Within ωB97M-V//r2SCAN+rVV10, MoO2Cl2 adsorbed on a full inhibitor layer of (dimethylamino)dimethyl(octyl)silane (bound by SiMe2(nOct)(NMe2) + H* → SiC10H23* + C2H7N; 2.8 per nm²) on amorphous SiO2 with 4.1 OH per nm² (1.45 nm² cell) (remark: not checked against measurements; one patch of a glass that a learned potential made; the slab has a lower form) is found to have an E_ads of the molecule (negative = bound) of -0.73 eV.

The reaction Ru(EtCp)2 → Ru(EtCp)* + EtCp* (Ru(EtCp)2 = bis(ethylcyclopentadienyl)ruthenium) at a full inhibitor layer of (dimethylamino)dimethyl(octyl)silane (bound by SiMe2(nOct)(NMe2) → SiC12H28N* + ½ H2; 1.3 per nm²) on clean Cu(111) surface (in-plane cell area 1.48 nm²) was studied in r2SCAN+rVV10 (remark: not checked against measurements; a surface atom is drawn up, over an unknown barrier; from a constrained structure, not a true saddle), where its TS energy relative to separated reactants equals 3.10 eV and its transition-state energy relative to the adsorbed state equals 3.85 eV.

Within RPBE//r2SCAN+rVV10, the reaction O-H* + Hf(MeCp)2Me2 → O-Hf(MeCp)2Me* + CH4 (Hf(MeCp)2Me2 = dimethylbis(methylcyclopentadienyl)hafnium) on TiN(111) with a full monolayer of O at the next-layer N lattice sites and 1/3 ML H bonded to O (in-plane cell area 1.62 nm²) (remark: not checked against measurements) is found to have a ΔE_r for non-interacting reactants going to non-interacting products of -0.17 eV.

Diethylzinc adsorbed on a full inhibitor layer of butanethiol (bound by BuSH + OH* → C4H9S* + H2O; 3.3 per nm²) on OH-terminated amorphous HfO2 (6.7 OH nm⁻²) (in-plane cell area 1.19 nm²) was studied in ωB97M-V//r2SCAN+rVV10 (remark: not checked against measurements; one patch of a glass that a learned potential made), where its E_ads of the molecule (negative = bound) equals -0.78 eV.

Within r2SCAN+rVV10, HfCl4 adsorbed on a full inhibitor layer of butylsilane (bound by SiH3(nBu) → SiC4H11* + ½ H2; 4.7 per nm²) on clean W(110) surface (in-plane cell area 1.48 nm²) (remark: not checked against measurements) is found to have an E_ads of the molecule (negative = bound) of -0.36 eV.

Within RPBE//r2SCAN+rVV10, the reaction C8H20NSi* → CH2* + C7H18NSi* at a full inhibitor layer of (tert-butyl)(dimethylamino)dimethylsilane (bound by SiMe2(tBu)(NMe2) → SiC8H20N* + ½ H2; 1.9 per nm²) on clean Ru(0001) surface (in-plane cell area 1.57 nm²) (remark: r2SCAN+rVV10 missed its lab check on layers' densities and losses; other bonds change too) is found to have an activation energy E_a of 0.68 eV.

The reaction Mo(CO)6 → Mo(CO)5* + CO at a full inhibitor layer of trimethoxy(phenyl)silane (bound by SiPh(OMe)3 + H* → SiC8H11O2* + CH4O; 1.8 per nm²) on OH-terminated amorphous Al2O3 (7.2 OH nm⁻²) (1.11 nm² surface unit cell, gas-phase pressure of 10 Pa) was studied in transition-state theory on HSE06-D3(BJ)//r2SCAN+rVV10 (remark: not checked against measurements; one patch of a glass that a learned potential made; the slab has a lower form; with estimated vibrations), where its common logarithm of the forward reaction rate coefficient (per second, from the adsorbed state) at 250 °C equals -5.9.

Within transition-state theory on HSE06-D3(BJ)//r2SCAN+rVV10, the reaction Si-H* + MoCl5 → Si-Cl* + MoHCl4 at a full inhibitor layer of (dimethylamino)trimethylsilane (bound by SiMe3(NMe2) + H* → SiC3H9* + C2H7N; 3.4 per nm²) on Si(100)-(2×1) surface with one OH and one H per dimer and all OH groups aligned on one side of the row (1.18 nm² surface unit cell, gas-phase pressure of 10 Pa) (remark: not checked against measurements; from a constrained structure, not a true saddle; its electronic state is in doubt; with estimated vibrations) is found to have an activation energy for reaction out of the adsorbed state from the Arrhenius equation at 400 °C of 3.46 eV and a common logarithm of the forward reaction rate coefficient (per second, from the adsorbed state) at 400 °C of -13.4.

Within optB88-vdW//r2SCAN+rVV10, the reaction [C6H5N]H* + Ta(NtBu)(NMe2)3 → [C6H5N]Ta(NtBu)(NMe2)2* + HNMe2 (Ta(NtBu)(NMe2)3 = (tert-butylimido)tris(dimethylamido)tantalum) at a full inhibitor layer of aniline (bound by aniline → C6H6N* + ½ H2; 2.6 per nm²) on clean Mo(110) surface (in-plane cell area 1.54 nm²) (remark: not checked against measurements) is found to have a TS energy relative to separated reactants of 0.50 eV, a transition-state energy relative to the adsorbed state of 1.62 eV, a final-state energy with products adsorbed, relative to reactants at infinite separation of -0.40 eV and a ΔE_r for non-interacting reactants going to non-interacting products of -0.42 eV.

The reaction N-H* + Ru(EtCp)2 → N-Ru(EtCp)* + EtCpH (Ru(EtCp)2 = bis(ethylcyclopentadienyl)ruthenium) at a full inhibitor layer of (3-aminopropyl)triethoxysilane (bound by APTES → SiC9H22NO3* + H*; 1.7 per nm²) on a-Si3N4 with an areal density of 4.3 per nm² for NH2 and 4.3 per nm² for NH (1.16 nm² surface unit cell, gas-phase pressure of 10 Pa) was studied in transition-state theory on optB88-vdW//r2SCAN+rVV10 (remark: not checked against measurements; an unconfirmed saddle; its edge-sharing tetrahedra may be unusually reactive; one patch of a glass that a learned potential made; the reference layer relaxed to a lower form; the separated products may be too high; the slab has a lower form; with estimated vibrations), where its log10 of the site-normalized net reaction rate in s⁻¹ at 150 °C, with competing channels neglected equals -19.6, its log10 of the site-normalized net reaction rate in s⁻¹ at 250 °C, with competing channels neglected equals -16.1 and its log10 of the site-normalized net reaction rate in s⁻¹ at 350 °C, with competing channels neglected equals -13.7.